DD-r²SCAN predicts that a defect pair of Ca at the Ga position and P at the N position in alpha-GaN (net spin 0 μB at charge +3 and 1 μB at charge +2, in a metastable form at charge +2) (remark: it has rearranged away from the named sites; one charge is never the lowest (negative U); the same atoms are lower as another defect) has a transition level above valence band (+3/+2) of 0.88 eV and a transition level below conduction band (+3/+2) of 2.81 eV.

HSE06 predicts that Cu at the Zn position in zinc-blende ZnS in No. 216 (net spin 1 μB at charge 0 and 0 μB at charge -1) has a transition level above valence band (0/-1) of 1.05 eV and a transition level below conduction band (0/-1) of 2.33 eV. In experiments on ZnS (zinc blende, F-43m), the defect level above the valence band is 1.2 eV (for Cu, acceptor).

HSE06 predicts that an Al-vacancy complex in diamond (C) (net spin 1 μB at charge 0 and 2 μB at charge -1) has a transition level above valence band (0/-1) of 1.35 eV and a transition level below conduction band (0/-1) of 3.95 eV.

HSE06 predicts that a defect pair of C at the O position and Nb at the Hf position in monoclinic HfO$_2$ in No. 14 (in its lowest form at each charge) (remark: its two charges lie on unlike sites or axes; not checked against measurements) has a transition level above valence band (+2/-1) of 2.66 eV, a pressure coefficient of the transition level's height above the valence band (+2/-1) of 2 meV/GPa and a pressure coefficient of the transition level's depth below the conduction band (+2/-1) of -2 meV/GPa.